First-principles data

Q: What does r2SCAN give for orthorhombic TaMnCo [Imma, #74]?
A: The Mn–Co nearest-neighbor distance is 2.41 angstrom and the Ta–Co nearest-neighbor distance is 2.77 angstrom.

Task: estimate the r2SCAN result for monoclinic AgTeO4 [C2/c, #15].
Answer: Te–O nearest-neighbor distance 1.87 angstrom and Ag–O nearest-neighbor distance 2.06 angstrom

Q: What does r2SCAN give for triclinic Ba5Mo2N7 [P-1, #2]?
A: The Mo–N nearest-neighbor distance is 1.83 angstrom and the Ba–N nearest-neighbor distance is 2.72 angstrom.

Task: estimate the r2SCAN result for tetragonal MgZrIn6 [P4/mmm, #123].
Answer: Mg–In nearest-neighbor distance 3.16 angstrom, dNN(In–In) 3.17 angstrom and Zr–In nearest-neighbor distance 3.18 angstrom

Q: What does r2SCAN give for orthorhombic ThVB4 [Cmmm, #65]?
A: The dNN(B–B) is 1.71 angstrom, the V–B nearest-neighbor distance is 2.37 angstrom and the Th–B nearest-neighbor distance is 2.76 angstrom.

Q: What does r2SCAN give for hexagonal RhCu3Ga3 [P63/m, #176]?
A: The Cu–Ga nearest-neighbor distance is 2.53 angstrom and the Rh–Ga nearest-neighbor distance is 2.65 angstrom.

Q: What does r2SCAN give for hexagonal ZrV4S8 [P63/mmc, #194]?
A: The V–S nearest-neighbor distance is 2.33 angstrom and the Zr–S nearest-neighbor distance is 2.55 angstrom.

Q: What does r2SCAN give for rhombohedral CaLa3Ni8 [R3m, #160]?
A: The dNN(Ni–Ni) is 2.54 angstrom, the La–Ni nearest-neighbor distance is 2.94 angstrom and the Ca–Ni nearest-neighbor distance is 2.98 angstrom.

Q: What does r2SCAN give for hexagonal Ti2PdPtIn2 [P-6m2, #187]?
A: The Pd–In nearest-neighbor distance is 2.66 angstrom, the Pt–In nearest-neighbor distance is 2.66 angstrom and the dNN(Ti–Ti) is 2.75 angstrom.

Q: What does r2SCAN+rVV10 give for Ba2Ag3Sb5 [C2/c]?
A: The Ag–Sb nearest-neighbor distance is 2.72 angstrom and the Ba–Ag nearest-neighbor distance is 3.46 angstrom.

Q: What does r2SCAN+rVV10 give for Tl2CeScSe4 [P2/m]?
A: The Sc–Se nearest-neighbor distance is 2.75 angstrom, the Ce–Se nearest-neighbor distance is 2.94 angstrom and the Tl–Se nearest-neighbor distance is 3.21 angstrom.

Task: estimate the r2SCAN result for monoclinic Cu3AsS [P21/m, #11].
Answer: Cu–S nearest-neighbor distance 2.29 angstrom and Cu–As nearest-neighbor distance 2.40 angstrom